Calculated properties

* MoO2Br on Si-terminated Mo3Si(110): optB88-vdW//rev-vdW-DF2 (remark: the same calculation in rev-vdW-DF2 missed its lab check) adsorption energy (negative if bound) -4.36 eV, formation energy (against Mo(s), HBr(g), H2O(g) and H2(g)) -2.96 eV
* AlMe3 adsorbed on GaN(0001), with OH on three in four of the top Ga atoms and H2O on the rest, undissociated, 0.95 molecules/nm²: RPBE-D3//r2SCAN+rVV10 (remark: not checked against measurements; the slab has an unscreened polarization field; counts from the monomer, though the vapour can be largely dimers; the surface is metastable, as it has a lower form; at best metastable, as a reacted form is lower in r2SCAN+rVV10) adsorption energy (negative if bound) -0.96 eV
* 3-hexyne adsorbed on β-Si3N4(0001) with 6.0 NH2 and 6.0 NH per nm², undissociated, 0.67 molecules/nm²: RPBE-D3//r2SCAN+rVV10 (remark: not checked against measurements) adsorption energy (negative if bound) -0.56 eV
* NbCl5 adsorbed on bare TiSi2(001), Strukturbericht type C54, undissociated, 0.64 molecules/nm²: rev-vdW-DF2 (remark: not checked against measurements; the thin slab distorts; the surface is metastable, as it has a lower form) adsorption energy (negative if bound) -5.50 eV
* adsorbed COS on amorphous Al2O3 at an OH coverage of 7.2 groups per nm², undissociated, 0.90 molecules/nm²: RPBE-D3//r2SCAN+rVV10 (remark: not checked against measurements; one small patch, and a learned potential made the glass; the surface is metastable, as it has a lower form) adsorption energy (negative if bound) -0.40 eV
* NH2 on clean Al(111), undissociated, 0.91 molecules/nm²: rev-vdW-DF2 (remark: the same calculation in r2SCAN+rVV10 missed its lab check) adsorption energy (negative if bound) -3.24 eV
* AlCl3 on dehydrated amorphous SiO2 with strained, exposed Si and 1.4 free OH/nm², undissociated, 0.69 molecules/nm²: rev-vdW-DF2//r2SCAN+rVV10 (remark: the same calculation in r2SCAN+rVV10 missed its lab check; one small patch, and a learned potential made the glass; counts from the monomer, though the vapour can be largely dimers; the surface is metastable, as it has a lower form; at best metastable, as a reacted form is lower in r2SCAN+rVV10) adsorption energy (negative if bound) -1.37 eV
* bare m-HfO2(001) with adsorbed AlCl3, undissociated, 0.95 molecules/nm²: r2SCAN+rVV10 (remark: not checked against measurements; counts from the monomer, though the vapour can be largely dimers; the surface is metastable, as it has a lower form; at best metastable, as a reacted form is lower in r2SCAN+rVV10) adsorption energy (negative if bound) -3.65 eV
* SiH2F2 on W(110): r2SCAN+rVV10//rev-vdW-DF2 (remark: the same calculation in rev-vdW-DF2 missed its lab check) adsorption energy (negative if bound) -2.71 eV, formation energy (against HF(g), SiH4(g) and H2(g)) -5.32 eV
* NH3 adsorbed on hydroxylated MgO(111), with 13.1 bridging OH per nm², undissociated, 1.09 molecules/nm²: ωB97M-V//r2SCAN+rVV10 (remark: not checked against measurements) adsorption energy (negative if bound) -0.27 eV
* Hf(OtBu)4 adsorbed on Ru(0001), with a quarter layer of O in hcp hollows (2×2), undissociated, 0.57 molecules/nm²: r2SCAN+rVV10 (remark: not checked against measurements; a bond of the surface opens) adsorption energy (negative if bound) -1.95 eV
* TMA precursor adsorbed on bare Pt(111), undissociated, 0.94 molecules/nm²: r2SCAN+rVV10 (remark: this method missed its lab check; counts from the monomer, though the vapour can be largely dimers; at best metastable, as a reacted form is lower in r2SCAN+rVV10) adsorption energy (negative if bound) -0.69 eV